First-principles data

Compound  Space group  Case  Method  Remark  Result
Na$_2$FeSe$_2$  #72  Al-for-Fe substitution ($\mathrm{Al_{Fe}}$), 1 of 6 replaced  r2SCAN meta-GGA  not the ground state  calculated largest energy gap near the Fermi level 0.799 eV; calculated energy of the lowest unoccupied state relative to the highest occupied state 0.799 eV
Cu$_3$AsSe$_4$  #121  Ru-for-Cu substitution ($\mathrm{Ru_{Cu}}$) (site 2 of 2), 1 of 12 replaced  BLYP  -  electronic density of states near the Fermi level (within about 0.4 eV) 0.417 states/eV per atom